At the transition-state theory on rev-vdW-DF2//r2SCAN+rVV10 level, HfI4 adsorbed on a full inhibitor layer of butanal (bound by butanal → C4H7O* + ½ H2; 4.0 per nm²) on W(110) (clean surface) (1.48 nm² cell, gas at 10 Pa) (remark: not checked against measurements; with estimated vibrations) shows a log10 of the equilibrium fractional coverage by the intact molecule, ignoring reactions (250 °C) of -11.7.
At the r2SCAN+rVV10 level, TiI4/hydroxylated anatase TiO2(001), terminal OH density 4.7 nm⁻² (coverage 0.78 per nm², intact) (remark: not checked against measurements; the real surface's reconstruction is left out) shows an adsorption energy (negative if bound) of -0.85 eV.
At the harmonic transition-state theory on r2SCAN+rVV10//rev-vdW-DF2 level, SiCl* dissociation to Cl* and Si* on the Ni(111) surface (remark: the same calculation in rev-vdW-DF2 missed its lab check on barriers) shows a log10 of the forward rate constant in s⁻¹ (200 °C) of 6.5, a log10 of the forward rate constant in s⁻¹ (300 °C) of 7.6, a log10 of the forward rate constant in s⁻¹ (400 °C) of 8.3 and a log10 of the backward rate constant in s⁻¹ (300 °C, per site at unit coverages) of 6.8.
At the transition-state theory on optB88-vdW//r2SCAN+rVV10 (no better than guessing on published processes) level, the initial uptake of HfCl4 after the inhibitor aniline (100 Pa; a full layer wherever it stays) on clean Co(0001) compared with amorphous SiO2 with an OH density of 4.1 nm⁻² (precursor at 10 Pa) (remark: r2SCAN+rVV10 missed its lab check on sticking probabilities; first steps on ideal surfaces, not a film's selectivity; one patch of a glass that a learned potential made; the slab has a lower form; this approach missed its lab check on selectivity; uptake on Co(0001) may be too high) shows a log10 of the uptake rate on Co(0001) over that on SiO2 (150 °C) of 0.0, a log10 of the uptake rate on Co(0001) over that on SiO2 (250 °C) of 0.0 and a log10 of the uptake rate on Co(0001) over that on SiO2 (350 °C) of 0.0.
At the PBEsol level, Ru self-diffusion along the coincidence interface of Ru(0001) with TiN(001) (matched at 16:11 surface cells, rotated by 4.3°, TiN strained by 3.1% and -0.2%) (remark: the same calculation in r2SCAN missed its lab check; an idealized interface) shows a formation energy of the Ru vacancy of 0.53 eV and a formation energy of the Ru self-interstitial of 4.17 eV.
At the r2SCAN-D4//ωB97X-D3(BJ) level, the gas-phase dissociative ionization e⁻ + Ta(allyl)Cl4 → Ta(allyl)Cl3⁺ + Cl + 2 e⁻ (remark: not checked against measurements) shows a thermochemical threshold energy at 0 K of 10.32 eV.
At the r2SCAN+rVV10 level, polar Pca2₁ HfO2 containing Sc on 6.25% of cation sites together with compensating O-site vacancies on 1.56% of O sites ((001) film at +1% biaxial strain, one quasi-random Hf30Sc2O63 cell) shows a volume per cation site of 33.60 Å³, a mean polar displacement of the anions from their fluorite sites of 0.265 Å and a mean in-plane stress (positive if tensile) of 4.6 GPa.
According to r2SCAN+rVV10, a freestanding polar orthorhombic (Pmn2_1) HfO2 (011) slab with 5 cation layers (indexed on a 3.4 × 5.1 × 3.8 Å cell, with 1 × (OH⁻ added on the positive face and H⁺ added on the negative face) per 43 Å² cell, faces named by its polarization as cut) (remark: not checked against measurements; the film left that phase as it relaxed, and what it became depends on the search) has an excess stress per face along the cell's 6.81 Å edge (positive if tensile) of 1.28 N/m, an excess stress per face perpendicular to the cell's 6.81 Å edge (positive if tensile) of 1.53 N/m and a magnitude of the shear excess stress per face along the cell's 6.81 Å edge of 0.72 N/m.
According to HSE06 ΔSCF, an Al atom (bonded to 5 O at 1.75 to 2.07 Å; 2.2 Å from the defect's centre; 2.9 Å into the amorphous Al2O3 from the interface) at an O vacancy (charge +2; 5.2 Å into the amorphous Al2O3 from the interface) in a stack of amorphous Al2O3 on amorphous InGa3Zn2O8 (remark: atoms' shifts narrowly missed their lab check; one small model of the interface; the frozen core made Al's shifts 12% off in test molecules) has a core-level Al 2p binding-energy shift (relative to the same atom without the defect) of 0.99 eV.
At the RPA@PBEsol//r2SCAN+rVV10 level, DMAC (AlMe2Cl) on bare Pd(111) (coverage 0.95 per nm², intact) (remark: not checked against measurements; partly dissociated, with a bond stretched by over 18%; counts from the monomer, though the vapour can be largely dimers) shows an adsorption energy (negative if bound) of -1.68 eV.
According to ωB97M-V//ωB97X-D3(BJ), the gas-phase dissociation BF3(PMe3)⁺ (in loosely held pieces) → BF3⁺ + PMe3 (remark: not checked against measurements) has a dissociation energy at 0 K of 7.56 eV.
According to HSE06 ΔSCF on r2SCAN geometries, an In atom (with a share of the trapped electrons; neighbours O at 2.17, 2.20, 2.22 and 2.25 Å; nearest metal In at 2.84 Å; 2.03 Å from the defect) at an O vacancy (charge 0; the missing O was bonded to 2 In, 1 Ga and 1 Zn; nearest metals In at 2.0 Å, In at 2.1 Å, Ga at 2.4 Å, Zn at 2.4 Å and In at 3.2 Å) in InGaZnO4 with an amorphous structure (remark: not checked against measurements; a learned potential made the glass) has a core-level In 3d binding-energy shift (relative to its element's mean in the defect-free film) of -0.36 eV.
At the transition-state theory on HSE06//r2SCAN+rVV10 with r2SCAN+rVV10's prefactor level, one Ag adatom on Cl/Si(100)-(2×1) with Cl–Si–Si–Cl dimers (remark: the same calculation in r2SCAN+rVV10 missed its lab check on barriers; may depend on the cell and k-mesh) shows a rate per path of hopping in the easiest direction (25 °C) of 1.9e+08 s⁻¹, a rate per path of hopping in the easiest direction (100 °C) of 1.1e+09 s⁻¹, a rate per path of hopping in the easiest direction (250 °C) of 7.4e+09 s⁻¹ and a rate per path of hopping in the easiest direction (400 °C) of 2.2e+10 s⁻¹.
At the optB88-vdW//rev-vdW-DF2 level, an adlayer of PhMe on Mo(110) (1.12 nm² cell) (remark: not checked against measurements; a forced packing, past saturation) shows a mean adsorption energy per adsorbate (negative if bound) (3.6 per nm²) of -1.02 eV.
According to rev-vdW-DF2//r2SCAN+rVV10, the etch step (*O)2SiF2 + H(g) → (*O)SiF2• + *OH (H• breaking the Si-O back bond, from the O side; once the site has reacted with 1 HF) on amorphous SiO2 with 4.1 OH per nm² (at a site with one Si that starts bonded to F at 1.57, F at 1.58, O at 1.60 and O at 1.61 Å, whose 1.61 Å bond breaks, 1.45 nm² cell) (remark: r2SCAN+rVV10 missed its lab check on barriers; a lower path may exist; one patch of a glass that a learned potential made; one site of one small amorphous model; semilocal DFT tends to lower or remove radicals' barriers; the surface is metastable, as it has a lower form) has an activation barrier (from the adsorbed state) of 1.19 eV, a transition-state energy (relative to the separated reactants) of 1.15 eV, a reverse barrier of 1.04 eV and an overall barrier (largest rise from any state to a later one) of 1.19 eV.
According to rev-vdW-DF2, Hf(OMe)4 adsorbed on Ru(0001), with a full layer of H in fcc hollows (coverage 0.99 per nm², intact) (remark: not checked against measurements; counts from the monomer, though the vapour can be largely dimers) has an adsorption energy (negative if bound) of -0.63 eV.
At the RPBE//rev-vdW-DF2 level, the reaction CH3N(CH)CHCN(CH3)CH3* + O* → CH3N(CH)CHCN(CH2)CH3* + OH* on Co(0001) shows an activation barrier from the separately adsorbed reactants of 1.43 eV.
According to PBEsol ΔSCF on r2SCAN+rVV10 geometries, a surface Cu atom (bonded to 9 Cu, and to C of the adsorbate; 0.1 Å above the adsorbate-free surface's top heavy atom; one of 3 alike) beside intact adsorbed benzaldehyde on bare Cu(111) slab (coverage 1.14 per nm²) (remark: its lab check passed, but had no case like this) has a core-level Cu 2p3/2 binding energy (from the Fermi level, calibrated to one measured line) of 932.89 eV and a core-level Cu 2p3/2 binding-energy shift (relative to the substrate's own line) of 0.08 eV.
According to RPBE//rev-vdW-DF2, the Ir(211) surface reaction CF3COCHCOCF3(ad) → CF3C(O)CC(CF3)O(ad) + H(ad) (hfac: hexafluoroacetylacetonate) has an activation barrier from the adsorbed reactant of 0.68 eV.
At the r2SCAN+rVV10 level, cerium-doped HfO2 in the polar Pca2_1 phase, Ce on 6.25% of cation sites ((111) film at 0% biaxial strain, one quasi-random Hf30Ce2O64 cell) (remark: not checked against measurements) shows a calculated band gap (counting any defect levels) of 2.4 eV.
According to binary-encounter-Bethe (BEB) theory on Hartree-Fock orbitals with an ωB97M-V threshold, gaseous Ru(Me-amd)2 (name: bis(N,N'-dimethylacetamidinato)ruthenium) (remark: not checked against measurements; Hartree-Fock's electronic state may differ from DFT's) has a total electron-impact ionization cross section at 8 eV of 0.440 Å², a total electron-impact ionization cross section at 10 eV of 1.40 Å², a total electron-impact ionization cross section at 12 eV of 2.79 Å², a total electron-impact ionization cross section at 15 eV of 5.65 Å², a total electron-impact ionization cross section at 20 eV of 12.5 Å² and a total electron-impact ionization cross section at 30 eV of 23.0 Å².
At the HSE06 on r2SCAN geometries level, an O atom (bonded to 3 Ga; 2.45 Å from the defect) at an O vacancy holding one H (charge -1; as H on metal; the missing O was bonded to 3 Ga; nearest metals Ga at 1.7 Å, Ga at 1.9 Å, Ga at 2.3 Å, Ga at 3.4 Å and Ga at 3.6 Å) in Ga2O3 with an amorphous structure (remark: such values missed their lab check; a learned potential made the glass; metals trap two of the electrons, and in HSE06 such forms are almost never as stable as charge +1) shows a quadrupole coupling C_Q of ¹⁷O of 6.16 MHz.
According to binary-encounter-Bethe (BEB) theory on Hartree-Fock orbitals with an ωB97M-V threshold, gaseous imidazole has a peak total electron-impact ionization cross section of 9.80 Å².
According to PBE0-D3(BJ)//ωB97X-D3(BJ), the gas-phase dissociative ionization e⁻ + InMe(OSiH3) → In(OSiH3) + CH3⁺ + 2 e⁻ (remark: not checked against measurements) has a thermochemical threshold energy at 0 K of 10.56 eV.
At the ωB97M-V/C-PCM//B3LYP-D4 level, the aqueous cleavage of the Si-C bond of Si(OH)3-CH(SiH3)2 (a cluster model of SiC or SiCO) by water (3 further explicit waters, in pure water, an alternative to the lowest path found, direct path with no adduct) (remark: this method missed its lab check) shows a Gibbs energy barrier at 25 °C (largest rise from the reactants or any minimum reached first) of 161.9 kJ/mol.
At the r2SCAN+rVV10 level, adsorbed SiCl4 on unpassivated Ge(100) with a p(2×2) buckled-dimer reconstruction (coverage 0.78 per nm², intact) (remark: at best metastable, as a reacted form is lower in r2SCAN+rVV10) shows a net Bader charge on the adsorbate of -0.04 e and a vacuum level shift on adsorption of -0.19 eV.
According to r2SCAN+rVV10, ZrO2:Ti (12.5 cat%) in the monoclinic P21/c phase (stress-free, one quasi-random Zr28Ti4O64 cell) (remark: not checked against measurements) has a Hill bulk modulus of 164 GPa and a Hill shear modulus of 89 GPa.
According to PBEsol ΔSCF on r2SCAN geometries, a Hf atom (bonded to 7 O at 2.01 to 2.30 Å; 5.2 Å into the amorphous HfO2 from the electrode's outer plane) in a stack of Ru(0001)/a-HfO2/Ru(0001) (remark: atoms' shifts narrowly missed their lab check; one small model of the interface; the stack has a lower, rebuilt form; the shift's zero is unsure by a few tenths of an eV; the frozen core made Hf's shifts 21% too large in test molecules) has a core-level Hf 4f binding-energy shift (relative to the mean line 3 to 5.5 Å from the metal in the amorphous HfO2) of -0.39 eV, an initial-state part of the Hf 4f shift (relative to the mean line 3 to 5.5 Å from the metal in the amorphous HfO2) of -0.46 eV and a final-state (screening) part of the Hf 4f shift (relative to the mean line 3 to 5.5 Å from the metal in the amorphous HfO2) of 0.07 eV.
At the RPBE on rescaled r2SCAN geometries level, one hydrogen atom introduced into the amorphous Ti35Al15N50 structure (in one cell, at the highest saddle of the easiest endless path, with nearby atoms N 1.28, Ti 1.88, Ti 1.92, Ti 2.02 Å away, without zero-point energy) (remark: not checked against measurements; for H in metallic glasses such barriers are mostly above the measured ones; a learned potential made the glass) shows an activation energy of permeation (per atom, from H2 gas) of 1.59 eV and an activation energy of diffusion of 1.87 eV.
At the r2SCAN+rVV10 level, Hf-site Si at the (011) head-to-tail 90° domain boundary in ferroelectric Pca21 Hf0.5Zr0.5O2 (a twin that exchanges b and c, by the operation (a,c,b), cations ordered in planes that alternate along a, charge 0, defect at (0, 0, 0) of the non-polar parent's cell, one defect per 75 Å² of wall, wall moving with oxygen staying in its cation tetrahedron) (remark: not checked against measurements) shows a barrier for the same area of wall without the defect of 0.067 eV.
According to r2SCAN, an In atom (bonded to 6 O; to 5 O without the defect; 3.53 Å from the defect) at interstitial H (charge -1; as a hydroxyl; nearest metals Zn at 2.3 Å, Ga at 2.5 Å, In at 2.7 Å, In at 2.7 Å and In at 2.7 Å) in amorphous In-Ga-Zn oxide (In:Ga:Zn = 3:2:1) (remark: such values missed their lab check, which had only other elements; a learned potential made the glass; it may ionize in a larger cell; metals trap two of the electrons, and in HSE06 such forms are almost never as stable as charge +1; includes a lasting rearrangement of the glass) has a quadrupole coupling C_Q of ¹¹⁵In of 171 MHz and a field-gradient asymmetry η of 0.13.
At the r2SCAN ΔSCF on r2SCAN+rVV10 geometries level, a surface N atom (bonded to 3 Si; 1.7 Å below the surface's top heavy atom; N-Si 1.73 Å; one of 3 alike) of bare (0001) face of beta-Si3N4 (remark: its lab check passed, but had no case like this; the surface is metastable, as it has a lower form) shows a core-level N 1s binding energy (from the vacuum level, calibrated to one measured line) of 402.12 eV.